When the (010) surface of AgInTiS<sub>3</sub> (Cmcm, No. 63) (7.6 Å thick film) is calculated with LDA (remark: doubtful: it includes the strain energy of another functional's geometry), the surface energy is 0.54 J/m².